Calculated properties

Q: What does r²SCAN molecular dynamics give for the recoil ejection of Al from the surface of (110) surface of aluminum, initially bare, with 6.7 oxygen atoms added per square nanometer (outward normal kick of 8.683 eV, Al site with 7 Al-Al and 4 Al-O bonds to the surface, 1.75 Å down from the uppermost atom, 0.90 nm² surface cell at 0 K, one trajectory)?
A: The attractive force drawing Al back to the surface after 6.97 fs is 2.65 eV/Å, the attractive force drawing Al back to the surface after 14.47 fs is 2.65 eV/Å, the attractive force drawing Al back to the surface after 21.32 fs is 3.41 eV/Å, the attractive force drawing Al back to the surface after 30.89 fs is 2.01 eV/Å, the attractive force drawing Al back to the surface after 41.97 fs is 1.53 eV/Å and the attractive force drawing Al back to the surface after 52.51 fs is 1.29 eV/Å.